{"formula": "La3GaO6", "sg": "No. 36", "case": "sulfur substitutional on oxygen (S_O) (site 1 of 4), 1 in 24", "xc": "hybrid DFT (HSE06)", "calculated widest gap near the Fermi level [eV]": 5.139, "calculated gap between filled and empty levels [eV]": 5.139}
{"formula": "Cs2VF6", "sg": "No. 225", "case": "antimony substitutional on vanadium (Sb_V), 1 in 4", "xc": "DFT (PBEsol)", "calculated widest gap near the Fermi level [eV]": 3.994, "calculated gap between filled and empty levels [eV]": 0.000}